## 4H-silicon carbide, interstitial O diffusion, path: the lowest for long-range travel within one plane, charge -2
HSE06 hybrid DFT results
remark: unreliable, as a carrier is only weakly bound; not checked against measurements
strain derivative of the migration barrier for biaxial strain in the (001) plane (tensile positive): -63 meV/%
minimum strain derivative of the migration barrier over orientations, uniaxial stress along [100] (tensile strain positive): -117 meV/%
(∂Em/∂ε)_max over orientations, uniaxial stress along [100], tension positive: 60 meV/%

## ordered Hf0.5Zr0.5O2 [Pc, no. 7], interstitial Ti diffusion, an ordered alloy, path: the lowest for long-range travel along one line, charge +2
r2SCAN meta-GGA results
remark: depends on the cell's size; a change of spin could lower the barrier; a rival form or path lies close; the supercell may bias an open shell's anisotropy; not checked against measurements
strain derivative of the migration barrier for biaxial strain in the (001) plane (tensile positive): -90 meV/%
strain sensitivity of the diffusion (migration) barrier, ∂Em/∂ε, uniaxial stress along [100], tension positive: -62 meV/%

## monoclinic hafnia, interstitial Cu diffusion, path: the lowest for long-range travel, charge +2
DFT (PBEsol) results
remark: a rival form or path lies close; the supercell may bias an open shell's anisotropy; not checked against measurements
strain derivative of the migration barrier for biaxial strain in the (001) plane (tensile positive): -36 meV/%
strain sensitivity of the diffusion (migration) barrier, ∂Em/∂ε, uniaxial stress along [100], tension positive: 37 meV/%

## 2H-aluminum nitride, interstitial Ta diffusion, path: the lowest for long-range travel within one plane, charge +2
HSE06 hybrid DFT results
remark: the supercell may bias an open shell's anisotropy; not checked against measurements
strain derivative of the migration barrier for biaxial strain in the (001) plane (tensile positive): -33 meV/%
minimum strain derivative of the migration barrier over orientations, uniaxial stress along [100] (tensile strain positive): -80 meV/%
(∂Em/∂ε)_max over orientations, uniaxial stress along [100], tension positive: 46 meV/%

## wurtzite zinc oxide, V_Zn-mediated Ni_Zn diffusion, path: the lowest for long-range travel within one plane, charge -2
HSE06 hybrid DFT results
remark: a rival form or path lies close; the supercell may bias an open shell's anisotropy; not checked against measurements
strain derivative of the migration barrier for biaxial strain in the (001) plane (tensile positive): 74 meV/%
minimum strain derivative of the migration barrier over orientations, uniaxial stress along [100] (tensile strain positive): -11 meV/%
(∂Em/∂ε)_max over orientations, uniaxial stress along [100], tension positive: 85 meV/%

## monoclinic zirconium dioxide [P2_1/c, no. 14], interstitial Ru diffusion, path: the lowest for long-range travel within one plane, charge +1
HSE06 hybrid DFT results
remark: a rival form or path lies close; the supercell may bias an open shell's anisotropy; not checked against measurements
strain derivative of the migration barrier for biaxial strain in the (001) plane (tensile positive): -66 meV/%
strain sensitivity of the diffusion (migration) barrier, ∂Em/∂ε, uniaxial stress along [100], tension positive: 92 meV/%

## β-gallium(III) oxide, interstitial Fe diffusion, path: the lowest for long-range travel along one line, charge +2
DFT (PBEsol) results
remark: a rival form or path lies close; the supercell may bias an open shell's anisotropy; not checked against measurements
strain derivative of the migration barrier for biaxial strain in the (001) plane (tensile positive): 7 meV/%
strain sensitivity of the diffusion (migration) barrier, ∂Em/∂ε, uniaxial stress along [100], tension positive: -48 meV/%

## hexagonal lanthana [P-3m1, no. 164], interstitial Co diffusion, path: the lowest for long-range travel within one plane, charge 0
DFT (PBEsol) results
remark: a rival form or path lies close; the supercell may bias an open shell's anisotropy; not checked against measurements
strain derivative of the migration barrier for biaxial strain in the (001) plane (tensile positive): 147 meV/%
minimum strain derivative of the migration barrier over orientations, uniaxial stress along [100] (tensile strain positive): 5 meV/%
(∂Em/∂ε)_max over orientations, uniaxial stress along [100], tension positive: 68 meV/%

## corundum (aluminum oxide), interstitial Ag diffusion, path: the lowest for long-range travel, charge +2
r2SCAN meta-GGA results
remark: a rival form or path lies close; the supercell may bias an open shell's anisotropy; not checked against measurements
strain derivative of the migration barrier for biaxial strain in the (001) plane (tensile positive): 5 meV/%
minimum strain derivative of the migration barrier over orientations, uniaxial stress along [100] (tensile strain positive): -30 meV/%
(∂Em/∂ε)_max over orientations, uniaxial stress along [100], tension positive: 64 meV/%

## rutile germania, interstitial Cu diffusion, path: the lowest for long-range travel along one line, charge +2
r2SCAN meta-GGA results
remark: the supercell may bias an open shell's anisotropy; not checked against measurements
strain derivative of the migration barrier for biaxial strain in the (001) plane (tensile positive): -26 meV/%
strain sensitivity of the diffusion (migration) barrier, ∂Em/∂ε, uniaxial stress along [100], tension positive: -7 meV/%

## MgO [Fm-3m], C migration by the interstitial mechanism, path: the lowest for long-range travel, charge 0
r2SCAN meta-GGA results
remark: the supercell may bias an open shell's anisotropy; not checked against measurements
dE_m/dε for in-plane biaxial strain, (001) plane (ε > 0 in tension, min. over orientations): -175 meV/%
maximum ∂Em/∂ε_biax over orientations, (001) plane, tensile strain positive: 69 meV/%
minimum strain derivative of the migration barrier over orientations, uniaxial stress along [110] (tensile strain positive): -130 meV/%
(∂Em/∂ε)_max over orientations, uniaxial stress along [110], tension positive: 33 meV/%

## α-gallium nitride, interstitial Ni diffusion, path: the lowest for long-range travel within one plane, charge +2
r2SCAN meta-GGA results
remark: a rival form or path lies close; the supercell may bias an open shell's anisotropy; not checked against measurements
strain derivative of the migration barrier for biaxial strain in the (001) plane (tensile positive): -65 meV/%
minimum strain derivative of the migration barrier over orientations, uniaxial stress along [100] (tensile strain positive): -37 meV/%
(∂Em/∂ε)_max over orientations, uniaxial stress along [100], tension positive: 8 meV/%